{"compound": "HfNbC2", "space_group": "No. 166", "system": "+3% (11-20) biaxial strain, out-of-plane dimension fixed", "method": "r2SCAN", "remark": "doubtful: the average over energy may be far from the value at the Fermi level itself, and can even change the other way", "electronic density of states near the Fermi level (within about 0.2 eV) [states/eV per atom]": 0.331}
{"compound": "BaLaSi2Ge2", "space_group": "No. 164", "system": "constrained to the BaLaAl2Ge2 lattice", "method": "HSE06", "electronic density of states near the Fermi level (within about 0.2 eV) [states/eV per atom]": 0.439}
{"compound": "Ni7Cu", "space_group": "No. 225", "system": "constrained to the Pd7Cu lattice", "method": "r2SCAN", "remark": "doubtful", "electronic density of states near the Fermi level (within about 0.2 eV) [states/eV per atom]": 1.468}
{"compound": "MoPd5", "space_group": "No. 65", "method": "PBEsol", "electronic density of states near the Fermi level (within about 0.2 eV) [states/eV per atom]": 0.885, "shear modulus (VRH average) [GPa]": 91.07, "Hill-averaged Young's modulus [GPa]": 240.2, "Poisson's ratio νH in the Hill approximation": 0.319, "polycrystalline P-wave velocity [km s⁻¹]": 5.360, "vt (polycrystal) [km s⁻¹]": 2.764}
{"compound": "V2Sn", "space_group": "I4/mmm", "method": "r2SCAN+SOC", "electronic density of states near the Fermi level (within about 0.2 eV) [states/eV per atom]": 0.638, "mean magnitude of the group velocity on the Fermi surface [10⁵ m/s]": 3.325}
{"compound": "LaCo2In2B", "space_group": "P4/mmm", "method": "r2SCAN+SOC", "electronic density of states near the Fermi level (within about 0.2 eV) [states/eV per atom]": 0.390, "largest single-site spin moment (m_max) [μB]": 1.076, "largest magnitude of the atomic orbital moment μL [μB]": 0.039}
{"compound": "Hf3Co2Cu", "space_group": "No. 123", "method": "PBEsol", "electronic density of states near the Fermi level (within about 0.2 eV) [states/eV per atom]": 0.848, "shear modulus (VRH average) [GPa]": 51.79, "Hill-averaged Young's modulus [GPa]": 140.7, "elastic stiffness constant C11 [GPa]": 231.6, "elastic stiffness constant C12 [GPa]": 149.2, "elastic stiffness constant C13 [GPa]": 123.0}
{"compound": "InAlNSb", "space_group": "No. 160", "method": "r2SCAN+SOC", "electronic density of states near the Fermi level (within about 0.2 eV) [states/eV per atom]": 0.386}